With PBE0-D4//rev-vdW-DF2, we obtain for gaseous AlC12H25N2 in the saturated vapor over solid Al2(C8H15N2)2(Et)4 (C8H15N2 has SMILES CCC(C)N=C1CCC[N-]1) (molecular crystal, space group P21/c, 2 formula units per primitive cell) (remark: the same calculation in rev-vdW-DF2 missed its lab check on differences between like compounds; melting and decomposition are ignored; this method overstates metal-organics' vapor pressures, on average over tenfold) a molar fraction at a saturation vapour pressure of 1 Torr of 0.99.